CdGeI₄ [C2/m, #12], under an applied pressure of 8 GPa
functional: r2SCAN+rVV10
longest distance from I to its first shell of neighbours: 2.906 Å
change in volume: -19.53 %

Cs2Hg2Br2I3Cl [Pm], +1.6% uniaxial strain along [001], other dimensions held
functional: r²SCAN
remark: doubtful: the cell may not be fully relaxed
longest distance from I to its first shell of neighbours: 2.781 Å

SrGe₂I₆ [C2/m, #12], ε_biax = +1% in the (001) plane
functional: r2SCAN+rVV10
longest distance from I to its first shell of neighbours: 3.280 Å
strain normal to the (001) plane: -0.987 %